Simulation summary

bixbyite indium oxide, substitutional nitrogen on the oxygen site paired with substitutional zinc on the indium site, defect charge +3, C1 point symmetry / HSE06 at r2SCAN's lattice / mean distance from N to 2 O neighbours (for the defect's N) 1.324 Å